rhombohedral Ta2AgLiO6 (space group R3) / DFT-r2SCAN / highest zone-centre vibration of the computed cell 920.6 cm⁻¹ / energy of mixing from LiTaO3 and AgTaO3 in the R3c structure 26.55 meV/atom
monoclinic AlLaS2 (space group Pm) / DFT-HSE06 / highest zone-centre vibration of the computed cell 408.0 cm⁻¹
Na3InI2Cl4 (space group P-1) / DFT-r2SCAN / highest zone-centre vibration of the computed cell 232.0 cm⁻¹ / energy of mixing from Na3InCl6 and Na3InI6 in the R-3 structure 20.57 meV/atom
Ga4PN3 (space group Pm-3m) / MACE-MPA-0 (machine-learned potential) / highest zone-centre vibration of the computed cell 411.8 cm⁻¹
monoclinic CdTe (space group Cm) / DFT-r2SCAN / highest zone-centre vibration of the computed cell 150.1 cm⁻¹
MgHg3Te4 (space group P-43m) / DFT-PBEsol / highest zone-centre vibration of the computed cell 240.6 cm⁻¹
Zr2AlN (space group C2/m) / SevenNet-0 (machine-learned potential) / highest zone-centre vibration of the computed cell 447.8 cm⁻¹
InSbSe3 (space group P21/m) / r²SCAN+D3(BJ) / highest zone-centre vibration of the computed cell 220.8 cm⁻¹
tetragonal BiIn2Sb (space group P-4m2) / DFT-r2SCAN / highest zone-centre vibration of the computed cell 165.8 cm⁻¹ / energy of mixing from InSb and InBi in the F-43m structure 4.906 meV/atom
triclinic GaInAu2Te4 (space group P1) / r²SCAN+D3(BJ) / highest zone-centre vibration of the computed cell 238.6 cm⁻¹
tetragonal CuPt2Pd (space group P4/mmm) / EAM (force field) / highest zone-centre vibration of the computed cell 223.0 cm⁻¹ / energy of mixing from Pd3Cu and Pt3Cu in the Pm-3m structure 28.77 meV/atom
BaSrTlTaO6 (space group F-43m) / r²SCAN+D3(BJ)-ATM / highest zone-centre vibration of the computed cell 839.4 cm⁻¹